Simulation summary

formula, system, theory, remark, result
amorphous Ga-Zn-O with Ga:Zn = 1:5, "O atom (bonded to 1 Ga and 3 Zn at 1.92 to 2.13 Å), quenched, defect-free, sample ID 5", r2SCAN with semicore states, "such values missed their lab check; a learned potential made the glass; the sign means little, as η is near 1", C_Q (e²qQ/h) of ¹⁷O -3.90 MHz
amorphous In-Ga-Zn-O (In:Ga:Zn = 1:2:1), "O atom (bonded to 2 Ga and 1 Zn; 2.88 Å from the defect) at an O vacancy (charge 0; the missing O was bonded to 1 In and 2 Ga; nearest metals Ga at 1.6 Å, Ga at 1.6 Å, In at 2.9 Å, Ga at 3.1 Å and Zn at 3.1 Å)", HSE06 on r2SCAN geometries, such values missed their lab check; a learned potential made the glass, C_Q (e²qQ/h) of ¹⁷O -5.09 MHz
amorphous In-Ga-O with In:Ga = 1:5, "O atom (bonded to 3 Ga; 3.86 Å from the defect) at an O vacancy with one H 3.0 Å away (charge -1; as H on metal; the missing O was bonded to 3 Ga; the metals nearest to the vacant site are Ga at 1.4 Å, Ga at 1.7 Å, Ga at 2.2 Å, Ga at 3.5 Å and Ga at 3.5 Å)", LAK on r2SCAN geometries, "such values missed their lab check; a learned potential made the glass; metals trap two of the electrons, and in HSE06 such forms are almost never as stable as charge +1; includes a lasting rearrangement of the glass", C_Q (e²qQ/h) of ¹⁷O 4.59 MHz
amorphous In-Ga-Zn oxide (In:Ga:Zn = 2:1:1), "O atom (bonded to 1 In and 2 Ga; 3.49 Å from the defect) at an O vacancy holding one H (charge -1; as H on metal; the missing O was bonded to 1 In, 1 Ga and 1 Zn; nearest metals Ga at 1.5 Å, In at 1.9 Å, Zn at 2.4 Å, Ga at 3.4 Å and Ga at 3.6 Å)", HSE06 on r2SCAN geometries, "such values missed their lab check; a learned potential made the glass; it may ionize in a larger cell; metals trap two of the electrons, and in HSE06 such forms are almost never as stable as charge +1", C_Q (e²qQ/h) of ¹⁷O 5.33 MHz
amorphous In-Ga-Zn-O (In:Ga:Zn = 3:2:1), "O atom (bonded to 3 In and 1 Zn; 3.17 Å from the defect) at an O vacancy (charge +2; the missing O was bonded to 2 In and 1 Ga; nearest metals Ga at 2.1 Å, In at 2.4 Å, In at 2.4 Å, In at 3.5 Å and Ga at 3.7 Å)", HSE06 on r2SCAN geometries, such values missed their lab check; a learned potential made the glass, C_Q (e²qQ/h) of ¹⁷O -3.72 MHz
amorphous In-Ga-Zn oxide (In:Ga:Zn = 2:1:3), "O atom (bonded to 2 In, 1 Ga and 1 Zn; 3.32 Å from the defect) at interstitial H (charge +1; as a hydroxyl; nearest metals In at 2.7 Å, In at 2.8 Å, Zn at 2.8 Å, Zn at 2.8 Å and Ga at 3.1 Å)", HSE06 on r2SCAN geometries, such values missed their lab check; a learned potential made the glass; includes a lasting rearrangement of the glass, C_Q (e²qQ/h) of ¹⁷O -2.18 MHz
amorphous Ga₂O₃ (a-Ga₂O₃), "O atom (bonded to 3 Ga at 1.85 to 2.02 Å), quenched, defect-free, sample ID 8", LAK on r2SCAN geometries, such values missed their lab check; a learned potential made the glass, C_Q (e²qQ/h) of ¹⁷O 6.13 MHz
"a-InGaZnO₄ (low density, 5.53 g/cc)", "O atom (bonded to 3 Ga; 3.93 Å from the defect) at an O vacancy holding one H (charge -1; as H on metal; the missing O was bonded to 1 Ga and 2 Zn; nearest metals Zn at 1.2 Å, Zn at 1.8 Å, Ga at 1.9 Å, Zn at 3.3 Å and Ga at 3.8 Å)", LAK on r2SCAN geometries, "such values missed their lab check; a learned potential made the glass; it may ionize in a larger cell; metals trap two of the electrons, and in HSE06 such forms are almost never as stable as charge +1", C_Q (e²qQ/h) of ¹⁷O 3.84 MHz
amorphous In-Ga-Zn-O (In:Ga:Zn = 1:4:1), "O atom (bonded to 1 In, 1 Ga and 2 Zn; 3.33 Å from the defect) at an O vacancy (charge 0; the missing O was bonded to 1 In, 1 Ga and 1 Zn; nearest metals In at 2.3 Å, Zn at 2.3 Å, Ga at 2.6 Å, Ga at 2.6 Å and Zn at 3.2 Å)", r2SCAN, such values missed their lab check; a learned potential made the glass; it may ionize in a larger cell; includes a lasting rearrangement of the glass, C_Q (e²qQ/h) of ¹⁷O 2.37 MHz; electric field gradient asymmetry parameter 0.25
amorphous In-Ga-Zn oxide (In:Ga:Zn = 3:1:1), "O atom (bonded to 2 In, 1 Ga and 1 Zn; 3.47 Å from the defect) at an O vacancy holding two H (charge +2; as one H on metal and a hydroxyl; the missing O was bonded to 4 In; nearest metals In at 2.1 Å, In at 2.5 Å, In at 2.6 Å, In at 3.1 Å and In at 3.7 Å)", r2SCAN, such values missed their lab check; a learned potential made the glass, C_Q (e²qQ/h) of ¹⁷O 2.45 MHz; electric field gradient asymmetry parameter 0.54
amorphous In-Ga-O with In:Ga = 1:2, "O atom (bonded to 1 In and 3 Ga; 3.43 Å from the defect) at an O vacancy (charge +2; the missing O was bonded to 1 In and 2 Ga; nearest metals Ga at 2.0 Å, Ga at 2.3 Å, In at 2.5 Å, Ga at 2.9 Å and Ga at 3.1 Å)", HSE06 on r2SCAN geometries, such values missed their lab check; a learned potential made the glass, C_Q (e²qQ/h) of ¹⁷O -2.94 MHz
amorphous In-Zn-O with In:Zn = 2:1, "O atom (bonded to 3 In and 1 Zn; 2.85 Å from the defect) at interstitial H (charge -1; as a hydroxyl; nearest metals In at 2.4 Å, In at 2.5 Å, Zn at 2.6 Å, In at 2.7 Å and In at 2.8 Å)", HSE06 on r2SCAN geometries, "such values missed their lab check; a learned potential made the glass; it may ionize in a larger cell; metals trap two of the electrons, and in HSE06 such forms are almost never as stable as charge +1; includes a lasting rearrangement of the glass", C_Q (e²qQ/h) of ¹⁷O -2.74 MHz
amorphous Ga-Zn oxide (Ga:Zn = 2:1), "O atom (bonded to 1 Ga and 2 Zn; 3.69 Å from the defect) at an O vacancy holding one H (charge +1; as H on metal; the missing O was bonded to 2 Ga and 1 Zn; nearest metals Ga at 1.6 Å, Zn at 1.9 Å, Ga at 2.1 Å, Zn at 3.4 Å and Zn at 3.7 Å)", LAK on r2SCAN geometries, such values missed their lab check; a learned potential made the glass, C_Q (e²qQ/h) of ¹⁷O 6.22 MHz
amorphous Ga-Zn oxide (Ga:Zn = 1:2), "O atom (bonded to 1 Ga and 3 Zn; 2.74 Å from the defect) at an O vacancy holding one H (charge -1; as H on metal; the missing O was bonded to 1 Ga and 3 Zn; nearest metals Ga at 1.8 Å, Zn at 2.1 Å, Zn at 2.2 Å, Zn at 2.8 Å and Zn at 3.2 Å)", HSE06 on r2SCAN geometries, "such values missed their lab check; a learned potential made the glass; metals trap two of the electrons, and in HSE06 such forms are almost never as stable as charge +1", C_Q (e²qQ/h) of ¹⁷O 2.92 MHz
amorphous In-Zn oxide (In:Zn = 1:1), "O atom (bonded to 2 In and 1 Zn; to 3 In and 1 Zn without the defect; 3.65 Å from the defect) at interstitial H (charge +1; as a hydroxyl; nearest metals Zn at 2.5 Å, Zn at 2.6 Å, Zn at 2.6 Å, In at 2.6 Å and In at 2.8 Å)", LAK on r2SCAN geometries, such values missed their lab check; a learned potential made the glass, C_Q (e²qQ/h) of ¹⁷O 4.85 MHz
amorphous Ga-Zn-O with Ga:Zn = 1:1, "O atom (bonded to 2 Ga and 2 Zn; 3.15 Å from the defect) at interstitial H (charge -1; as H on metal; nearest metals Ga at 1.6 Å, Ga at 2.5 Å, Zn at 2.7 Å, Ga at 2.8 Å and Zn at 3.0 Å)", r2SCAN, such values missed their lab check; a learned potential made the glass; usually not the lowest form at this charge; includes a lasting rearrangement of the glass, C_Q (e²qQ/h) of ¹⁷O -2.79 MHz; electric field gradient asymmetry parameter 0.69
amorphous In-Ga-O with In:Ga = 2:1, "O atom (bonded to 3 In and 1 Ga at 1.82 to 2.47 Å), quenched, defect-free, sample ID 7", r2SCAN with semicore states, such values missed their lab check; a learned potential made the glass, C_Q (e²qQ/h) of ¹⁷O -3.43 MHz
amorphous In-Ga-Zn-O (In:Ga:Zn = 2:3:1), "O atom (bonded to 1 In and 2 Ga; 3.51 Å from the defect) at an O vacancy (charge +2; the missing O was bonded to 4 In; nearest metals In at 2.2 Å, In at 2.4 Å, In at 2.6 Å, Ga at 2.7 Å and In at 2.8 Å)", r2SCAN, "such values missed their lab check; a learned potential made the glass; the sign means little, as η is near 1", C_Q (e²qQ/h) of ¹⁷O 4.08 MHz; electric field gradient asymmetry parameter 0.91
amorphous In-Ga-Zn-O (In:Ga:Zn = 2:1:2), "O atom (bonded to 2 In, 1 Ga and 1 Zn; 3.40 Å from the defect) at interstitial H (charge -1; as a hydroxyl; nearest metals In at 2.6 Å, Zn at 2.6 Å, Zn at 2.6 Å, In at 2.7 Å and In at 2.8 Å)", HSE06 on r2SCAN geometries, "such values missed their lab check; a learned potential made the glass; it may ionize in a larger cell; metals trap two of the electrons, and in HSE06 such forms are almost never as stable as charge +1", C_Q (e²qQ/h) of ¹⁷O 1.61 MHz
amorphous In-Zn oxide (In:Zn = 5:1), "O atom (bonded to 2 In and 1 Zn at 2.00 to 2.10 Å), defect-free, quenched sample 4", r2SCAN with semicore states, such values missed their lab check; a learned potential made the glass, C_Q (e²qQ/h) of ¹⁷O 3.33 MHz
amorphous In-Zn oxide (In:Zn = 1:5), "O atom (bonded to 2 In and 3 Zn; 3.36 Å from the defect) at interstitial H (charge -1; as a hydroxyl; nearest metals Zn at 2.5 Å, Zn at 2.5 Å, Zn at 2.6 Å, Zn at 2.7 Å and In at 2.9 Å)", LAK on r2SCAN geometries, "such values missed their lab check; a learned potential made the glass; it may ionize in a larger cell; metals trap two of the electrons, and in HSE06 such forms are almost never as stable as charge +1; includes a lasting rearrangement of the glass", C_Q (e²qQ/h) of ¹⁷O -1.65 MHz
amorphous In-Zn oxide (In:Zn = 1:3), "O atom (neighbours Zn at 1.84 Å (which has 3 O), Zn at 1.94 Å (4 O), Zn at 1.96 Å (4 O), Zn at 2.24 Å (4 O); 3.4 Å from the defect) at an O vacancy holding one H (charge +1; as H on metal; the missing O was bonded to 4 Zn; nearest metals Zn at 1.9 Å, Zn at 2.0 Å, Zn at 2.1 Å, Zn at 2.7 Å and Zn at 3.4 Å)", HSE06 on r2SCAN geometries, such values missed their lab check; a learned potential made the glass, C_Q (e²qQ/h) of ¹⁷O 2.98 MHz; electric field gradient asymmetry parameter 0.42
amorphous In₂O₃ (a-In₂O₃), "O atom (bonded to 3 In; 3.96 Å from the defect) at interstitial H (charge -1; as H on metal; nearest metals In at 1.9 Å, In at 2.0 Å, In at 2.9 Å, In at 3.3 Å and In at 3.4 Å)", HSE06 on r2SCAN geometries, such values missed their lab check; a learned potential made the glass; the structure isn't a minimum in HSE06; usually not the lowest form at this charge, C_Q (e²qQ/h) of ¹⁷O 4.44 MHz
amorphous In-Ga-Zn-O (In:Ga:Zn = 1:1:4), "O atom (bonded to 1 In, 1 Ga and 1 Zn; 2.86 Å from the defect) at an O vacancy holding one H (charge -1; as H on metal; the missing O was bonded to 1 In and 3 Zn; nearest metals Zn at 1.7 Å, Zn at 1.9 Å, Zn at 2.0 Å, In at 2.4 Å and Zn at 3.6 Å)", LAK on r2SCAN geometries, "such values missed their lab check; a learned potential made the glass; it may ionize in a larger cell; metals trap two of the electrons, and in HSE06 such forms are almost never as stable as charge +1; includes a lasting rearrangement of the glass", C_Q (e²qQ/h) of ¹⁷O 4.29 MHz
amorphous In-Ga-Zn-O (In:Ga:Zn = 1:3:6), "O atom (bonded to 2 Ga and 2 Zn; 2.84 Å from the defect) at interstitial H (charge -1; as a hydroxyl; nearest metals Zn at 2.4 Å, Ga at 2.4 Å, Ga at 2.6 Å, Ga at 2.8 Å and Zn at 3.1 Å)", r2SCAN, "such values missed their lab check; a learned potential made the glass; metals trap two of the electrons, and in HSE06 such forms are almost never as stable as charge +1", C_Q (e²qQ/h) of ¹⁷O -1.92 MHz; electric field gradient asymmetry parameter 0.55
amorphous In-Zn-O with In:Zn = 1:2, "O atom (bonded to 1 In and 3 Zn; to 4 Zn without the defect; 2.81 Å from the defect) at an O vacancy holding one H (charge +1; as H on metal; the missing O was bonded to 2 In and 2 Zn; nearest metals Zn at 1.9 Å, In at 2.0 Å, Zn at 2.3 Å, In at 2.4 Å and Zn at 3.3 Å)", r2SCAN, such values missed their lab check; a learned potential made the glass, C_Q (e²qQ/h) of ¹⁷O -2.46 MHz; electric field gradient asymmetry parameter 0.21
amorphous In-Ga-Zn-O (In:Ga:Zn = 1:1:2), "O atom (bonded to 1 In, 1 Ga and 1 Zn; 2.51 Å from the defect) at an O vacancy holding one H (charge -1; as H on metal; the missing O was bonded to 1 In, 1 Ga and 1 Zn; nearest metals Ga at 1.7 Å, In at 2.2 Å, Zn at 2.4 Å, Zn at 3.1 Å and Zn at 3.2 Å)", LAK on r2SCAN geometries, "such values missed their lab check; a learned potential made the glass; it may ionize in a larger cell; metals trap two of the electrons, and in HSE06 such forms are almost never as stable as charge +1", C_Q (e²qQ/h) of ¹⁷O 4.79 MHz
amorphous In-Ga-Zn oxide (In:Ga:Zn = 10:1:1), "O atom (neighbours Ga at 1.81 Å (which has 4 O), Zn at 1.88 Å (4 O), In at 2.15 Å (5 O); 3.6 Å from the defect) at an O vacancy (charge 0; the missing O was bonded to 2 In and 1 Ga; nearest metals In at 1.7 Å, Ga at 1.8 Å, In at 2.6 Å, Zn at 3.7 Å and Ga at 3.8 Å)", HSE06 on r2SCAN geometries, such values missed their lab check; a learned potential made the glass, C_Q (e²qQ/h) of ¹⁷O 5.04 MHz; electric field gradient asymmetry parameter 0.39